{"formula": "rhombohedral LaAlO3", "sg": "R-3c", "case": "B on La's site", "xc": "DD-RSH-CAM", "remark": "a lower state may be missing", "maximum stable charge state [e]": 1}